Si2BAs(110) surface (I-42d) by r2SCAN → specific surface energy 1.66 J m-2
Zr3GeAs5 (Pm) by r2SCAN → magnetic moment per atom 0.00 μ_B/atom
TiPtAl intermetallic (P63/mmc), (11-24) slab by PBEsol → work function 4.31 eV
Sm2Ir3Ga9 intermetallic (Cmcm) by r2SCAN (remark: 4f levels left out) → calculated band-gap energy 0.00 eV
double perovskite Ba2YMoO6(311) surface by r2SCAN → specific surface energy 1.21 J m-2
Lu8Y7MoO18(O2)7 (Cm) by r2SCAN → enthalpy of formation -3.09 eV atom⁻¹
Zr2AlC MAX phase, element: C by r2SCAN, initial state alone → site-averaged C 1s BE (initial-state approximation) 282.87 eV, initial-state ΔEB of C 1s (max − min over sites) 0.00 eV
rhombohedral BiAlO3 (R3c), O vacancy by r2SCAN, against HSE06's band edges → O vacancy donor level below the CBM 1.07 eV, deepest defect level measured from the nearest band edge 1.07 eV, acceptor transition level relative to the valence band maximum 3.95 eV
CuHg2GaTe4 (I-42m) by HSE06+D3 → calculated smallest direct gap 0.77 eV, calculated band gap including spin-orbit coupling 0.48 eV, ρ 7.30 g/cm3, energy above the convex hull of competing phases 13 meV/atom
cubic Y2O3, neutral vacant O site, O-rich by r2SCAN → energy of formation 7.02 eV
SrInBi intermetallic (Pnma) by r2SCAN+rVV10 → incompressibility 31 GPa
Hg15Cd16CoO16Se16 (P1) by r2SCAN → enthalpy of formation -0.64 eV atom⁻¹